{"formula": "monoclinic RbCdInI4Br2", "sg": "C2", "xc": "WC", "remark": "doubtful: it includes the strain energy of another functional's geometry", "energy of mixing from RbCdInBr6 and RbCdInI6 in the P312 structure [meV/atom]": -0.421}